First-principles data

PtRh$_{2}$Se$_{5}$ (P$\bar{1}$, No. 2) / r²SCAN+rVV10 / ΔH$_{f}$ -0.46 eV/atom
Se (P4$_{1}$, No. 76) / r²SCAN+rVV10 / ΔH$_{f}$ 0.06 eV/atom; vs expt.: Se (amorphous): formation enthalpy = 1.2 kcal/mol (298 K, glassy)